Q: What does r²SCAN+rVV10 give for Cs2Hg3Ge2S8 [P-1] (at 300 K)?
A: The cutoff frequency for 50% of the phonon heat transport in 100 nm grains is 22 cm^-1 and the cutoff frequency for 90% of the phonon heat transport in 100 nm grains is 100 cm^-1.

Task: estimate the r2SCAN meta-GGA result for NdYbS<sub>3</sub> [Cmcm, #63] (evaluated at temperature T = 300 K).
Answer: cutoff frequency for 50% of the phonon heat transport in 100 nm grains 65 cm^-1 and cutoff frequency for 90% of the phonon heat transport in 100 nm grains 144 cm^-1

Task: estimate the r2SCAN meta-GGA result for Sr<sub>2</sub>Zr<sub>7</sub>O<sub>16</sub> [R-3, #148] (evaluated at temperature T = 300 K).
Answer: cutoff frequency for 50% of the phonon heat transport in 100 nm grains 88 cm^-1 and cutoff frequency for 90% of the phonon heat transport in 100 nm grains 198 cm^-1

Task: estimate the r2SCAN meta-GGA result for Na<sub>2</sub>Ca<sub>3</sub>Si<sub>3</sub>O<sub>10</sub> [C2/c, #15] (evaluated at temperature T = 600 K).
Answer: cutoff frequency for 50% of the phonon heat transport in 100 nm grains 74 cm^-1 and cutoff frequency for 90% of the phonon heat transport in 100 nm grains 282 cm^-1

Q: What does r2SCAN meta-GGA give for CaCuGe2O6 [P21/c] (at 300 K)?
A: The cutoff frequency for 50% of the phonon heat transport in 100 nm grains is 71 cm^-1 and the cutoff frequency for 90% of the phonon heat transport in 100 nm grains is 194 cm^-1.

Q: What does r²SCAN+rVV10 give for AgAlTeS [Cc, #9] (evaluated at temperature T = 300 K)?
A: The cutoff frequency for 50% of the phonon heat transport in 100 nm grains is 37 cm^-1 and the cutoff frequency for 90% of the phonon heat transport in 100 nm grains is 307 cm^-1.

Q: What does r2SCAN meta-GGA give for CdGaAsS [R3m, #160] (evaluated at temperature T = 600 K)?
A: The cutoff frequency for 50% of the phonon heat transport in 100 nm grains is 60 cm^-1 and the cutoff frequency for 90% of the phonon heat transport in 100 nm grains is 126 cm^-1.

Task: estimate the r2SCAN meta-GGA result for Ca4RhO6 [R-3c] (at 300 K).
Answer: cutoff frequency for 50% of the phonon heat transport in 100 nm grains 97 cm^-1 and cutoff frequency for 90% of the phonon heat transport in 100 nm grains 278 cm^-1

Q: What does r²SCAN+U give for Ba2SrFe2O6 [I4/mmm] (at 300 K)?
A: The cutoff frequency for 50% of the phonon heat transport in 100 nm grains is 73 cm^-1 and the cutoff frequency for 90% of the phonon heat transport in 100 nm grains is 332 cm^-1.

Task: estimate the r2SCAN meta-GGA result for Cu<sub>3</sub>AsSeS<sub>3</sub> [Cm, #8] (evaluated at temperature T = 300 K).
Answer: cutoff frequency for 50% of the phonon heat transport in 100 nm grains 45 cm^-1 and cutoff frequency for 90% of the phonon heat transport in 100 nm grains 93 cm^-1

Task: estimate the r2SCAN meta-GGA result for InNbTeO5(TeO3) [Pca21] (at 600 K).
Answer: cutoff frequency for 50% of the phonon heat transport in 100 nm grains 70 cm^-1 and cutoff frequency for 90% of the phonon heat transport in 100 nm grains 549 cm^-1

Q: What does r²SCAN+U give for MgMnF<sub>6</sub> [R-3, #148] (evaluated at temperature T = 600 K)?
A: The cutoff frequency for 50% of the phonon heat transport in 100 nm grains is 81 cm^-1 and the cutoff frequency for 90% of the phonon heat transport in 100 nm grains is 335 cm^-1.